Calculated properties

hexagonal BCNa (P6_3/mmc, no. 194) by r2SCAN meta-GGA -> shear elastic modulus 119 GPa, Young's modulus E 280 GPa
tetragonal Cr3Fe (P4/mmm, no. 123) by r2SCAN meta-GGA -> shear elastic modulus 118 GPa, Young's modulus E 267 GPa
monoclinic O6Th2Zr (C2/c, no. 15) by r2SCAN meta-GGA -> shear elastic modulus 56 GPa, Young's modulus E 149 GPa
rhombohedral ClGaNiS2 (R3m, no. 160) by r2SCAN+rVV10 -> shear elastic modulus 25 GPa, Young's modulus E 62 GPa
monoclinic La2N9Ti2Zr4 (C2/m, no. 12) by DFT (PBEsol) -> shear elastic modulus 117 GPa, Young's modulus E 292 GPa
rhombohedral C2TiW (R-3m, no. 166) by r2SCAN meta-GGA -> shear elastic modulus 224 GPa, Young's modulus E 548 GPa
monoclinic Ca2O6Sr (C2/c, no. 15) by r2SCAN meta-GGA -> shear elastic modulus 41 GPa, Young's modulus E 108 GPa
NiBe16Si16As32 (P1) by r2SCAN meta-GGA -> shear elastic modulus 62 GPa, Young's modulus E 149 GPa
Zr5AgIn2 (I4/mcm) by r2SCAN meta-GGA -> shear elastic modulus 44 GPa, Young's modulus E 115 GPa
triclinic Al3O6V (P-1, no. 2) by r2SCAN+U -> shear elastic modulus 132 GPa, Young's modulus E 337 GPa
monoclinic NiO4Zn2 (C2/m, no. 12) by r2SCAN meta-GGA -> shear elastic modulus 68 GPa, Young's modulus E 181 GPa
orthorhombic In2O5Si (Pnnm, no. 58) by r2SCAN+rVV10 -> shear elastic modulus 47 GPa, Young's modulus E 124 GPa
cubic BaNbO6RbZr (F-43m, no. 216) by DFT-LDA -> shear elastic modulus 110 GPa, Young's modulus E 277 GPa
monoclinic gallium sesquisulfide (P2_1, no. 4) by r2SCAN+rVV10 -> shear elastic modulus 19 GPa, Young's modulus E 47 GPa
rhombohedral LuMg2O6Sb (R-3, no. 148) by r2SCAN meta-GGA -> shear elastic modulus 90 GPa, Young's modulus E 225 GPa
Cu2InAlTe4 (I-4) by r2SCAN+rVV10 -> shear elastic modulus 24 GPa, Young's modulus E 63 GPa